First-principles data

compound & symmetry & system & experiment & theory & remark & result \\
\hline
α-vanadium(V) oxide (100) surface & No. 59 & 3.5 Å film & V2O5 (Pmmn): electron affinity 6.46 eV & PBEsol & - & electron affinity 5.22 eV \\
Ti6PdSb & Pm-3 & Mg substituting for Ti, 16.7% Mg & - & r²SCAN & - & mean distance from the doped site to its 14 nearest neighbours 3.008 Å; change in volume per atom 2.893 % \\
orthorhombic NbRbS$_3$ (010) surface & No. 36 & 12.2 Å film & - & HSEsol & - & ionization potential 5.05 eV \\
ScHfAg4 & P4/mmm & - & - & r2SCAN+SOC & - & density of states within about 0.2 eV of the Fermi level 0.434 states/eV per atom \\
Zn2CdS2Se & Cmc21 & - & - & r²SCAN & - & formation energy -0.88 eV per atom \\
KCrO2 & P63/mmc & (11-20) surface, 4.6 Å film & - & HSE06 & not the ground state & mean distance to the nearest neighbour 2.061 Å; distance between the film's outermost nuclei 4.321 Å; shortest distance between two atoms 1.857 Å \\
tetragonal CaGe$_2$Rh$_2$ & No. 129 & neutral rhodium vacancy defect (4-fold site), 30-atom cell, from the pure elements & - & PBEsol & - & formation energy 1.83 eV \\
tetragonal As$_4$Ca$_2$Ni$_3$Pd & No. 115 & - & - & HSE06 & - & density of states within about 0.4 eV of the Fermi level 0.414 states/eV per atom \\